When Ta₅W₃N₈ (tantalum tungsten nitride) (C2/m) is calculated with DFT-HSE06, the DOS within ~0.4 eV of EF is 0.306 states/eV per atom, the polycrystalline shear modulus in the Voigt-Reuss-Hill approximation is 182.3 GPa, the Young's modulus E in the Hill approximation is 472.3 GPa, the maximum zone-centre vibrational frequency of the computational cell is 629.4 cm-1, the ΔH_mix relative to WN (P63mc) and TaN (P63mc) is -9.342 meV/atom and the Poisson's ratio (Voigt–Reuss–Hill average) is 0.295. We ran DFT-r2SCAN on Ta4Mn (P-1) and found that its DOS within ~0.4 eV of EF is 0.765 states/eV per atom and its maximum zone-centre vibrational frequency of the computational cell is 241.2 cm-1. When Ba2TaNbO6 (Fm-3m) is calculated with DFT (LDA), the DOS within ~0.4 eV of EF is 0.246 states/eV per atom. We ran DFT-PBEsol on intermetallic Ta₂WMo (P4/mmm) and found that its DOS within ~0.4 eV of EF is 0.732 states/eV per atom. We ran DFT-r2SCAN on intermetallic Ti₂PdAl₈ (P4/mmm) and found that its DOS within ~0.4 eV of EF is 0.451 states/eV per atom. We ran DFT-PBEsol on PbTiAlSnO₆ (Pm) and found that its DOS within ~0.4 eV of EF is 0.213 states/eV per atom. We ran DFT (LDA) on intermetallic Ta₃NbMo₃Pt (Pmmm) and found that its DOS within ~0.4 eV of EF is 0.666 states/eV per atom. We ran BEEF-vdW on intermetallic Ti₂NbAl₉ (P3̄m1) and found that its DOS within ~0.4 eV of EF is 0.570 states/eV per atom, its polycrystalline shear modulus in the Voigt-Reuss-Hill approximation is 70.76 GPa, its Young's modulus E in the Hill approximation is 176.0 GPa, its maximum zone-centre vibrational frequency of the computational cell is 349.9 cm-1, its ΔH_mix relative to TiAl₃ (Pm3̄m) and NbAl₃ (Pm3̄m) is 0.059 meV/atom and its Poisson's ratio (Voigt–Reuss–Hill average) is 0.244. We ran rev-vdW-DF2+SOC on Ba₂IrNiO₆ (barium iridium nickel oxide) (Fm3̄m) and found that its DOS within ~0.4 eV of EF is 0.487 states/eV per atom, its maximum spin magnetic moment on a single atom is 1.592 μ_B and its magnitude of the largest atomic orbital magnetic moment is 0.108 μ_B. When Y₂VFeO₂Se₄ (C2/m) is calculated with DFT-PBEsol, the DOS within ~0.4 eV of EF is 0.718 states/eV per atom, the spin polarization near the Fermi level is 1.80 %, the polycrystalline shear modulus in the Voigt-Reuss-Hill approximation is 60.92 GPa, the Young's modulus E in the Hill approximation is 153.0 GPa, the maximum zone-centre vibrational frequency of the computational cell is 497.7 cm-1 and the maximum spin magnetic moment on a single atom is 1.252 μ_B. We ran AM05 on Ti2Ni2Pd (C2/m) and found that its DOS within ~0.4 eV of EF is 0.903 states/eV per atom. We ran BEEF-vdW on intermetallic Ni₂InSn (P6̄m2) and found that its DOS within ~0.4 eV of EF is 0.555 states/eV per atom. We ran TM on Sn₂Si (tin silicide) (C2/m) and found that its DOS within ~0.4 eV of EF is 0.119 states/eV per atom. We ran DFT-PBEsol on intermetallic AuAl (P4/nmm) and found that its DOS within ~0.4 eV of EF is 0.276 states/eV per atom. We ran optB88-vdW on Y₄O (yttrium oxide) (Pm3̄m) and found that its DOS within ~0.4 eV of EF is 1.132 states/eV per atom and its maximum zone-centre vibrational frequency of the computational cell is 266.2 cm-1. When intermetallic Ti₂TaAl₃ (P2/m) is calculated with TM, the DOS within ~0.4 eV of EF is 0.686 states/eV per atom. When Ti₂Nb₂SeS (Imma) is calculated with r2SCAN+D3(BJ), the DOS within ~0.4 eV of EF is 0.590 states/eV per atom. We ran r2SCAN+D3(BJ) on AsO (P1̄) and found that its DOS within ~0.4 eV of EF is 0.069 states/eV per atom and its maximum zone-centre vibrational frequency of the computational cell is 608.6 cm-1. We ran r2SCAN+SOC on Y₃Zr₃Sb₂As₄ (P1̄) and found that its DOS within ~0.4 eV of EF is 0.424 states/eV per atom. We ran vdW-DF-cx on intermetallic Sc₂NiZn (Cmmm) and found that its DOS within ~0.4 eV of EF is 0.708 states/eV per atom. We ran DFT-r2SCAN on Cd₆STe₅ (P3̄m1) (remark: doubtful) and found that its DOS within ~0.4 eV of EF is 0.323 states/eV per atom. When La3Bi6SbAs2 (C2/m) (+1% biaxial strain in the (010) plane) is calculated with DFT-r2SCAN, the DOS within ~0.4 eV of EF is 0.560 states/eV per atom, the strain energy Es is 2.043 meV/atom and the average in-plane stress (tensile positive) is 1.088 GPa. When Ta4Hf3NbC4 (P1) is calculated with DFT-HSE06, the DOS within ~0.4 eV of EF is 0.346 states/eV per atom and the ΔH_mix relative to TaNbC (C2/m) and TaHfC (C2/m) is 3.765 meV/atom. We ran DFT (LDA) on AgTlTe₂ (silver thallium telluride) (C2/m) and found that its DOS within ~0.4 eV of EF is 0.655 states/eV per atom. When intermetallic CrCo₂ (Immm) is calculated with DFT-HSE06 (remark: doubtful: the cell isn't fully relaxed), the DOS within ~0.4 eV of EF is 0.403 states/eV per atom, the spin polarization near the Fermi level is -15.55 % and the maximum spin magnetic moment on a single atom is 3.645 μ_B. We ran r2SCAN+SOC on ZnPt₂Si₂ (zinc platinum silicide) (C2/m) and found that its DOS within ~0.4 eV of EF is 0.245 states/eV per atom. When Ag₃SbO₄ (P4̄3n) (-2% uniaxial strain along [110]) is calculated with LAK, the DOS within ~0.4 eV of EF is 0.365 states/eV per atom. We ran DFT-r2SCAN on SbTeSe4 (P2/m) and found that its DOS within ~0.4 eV of EF is 0.355 states/eV per atom and its maximum zone-centre vibrational frequency of the computational cell is 198.7 cm-1. When intermetallic Sr₂AgSn (C2) is calculated with DFT-PBEsol, the DOS within ~0.4 eV of EF is 0.728 states/eV per atom and the maximum zone-centre vibrational frequency of the computational cell is 141.9 cm-1. We ran DFT-r2SCAN on intermetallic HfScAu₈Zn₂ (P1̄) and found that its DOS within ~0.4 eV of EF is 0.327 states/eV per atom. When Au₂Ag₈InSb (gold silver indium antimonide) (C2/m) (at 2.5 GPa) is calculated with r2SCAN+D3(BJ) (remark: doubtful), the DOS within ~0.4 eV of EF is 0.231 states/eV per atom. We ran AM05 on K₂N₂F (C2/m) and found that its DOS within ~0.4 eV of EF is 0.390 states/eV per atom.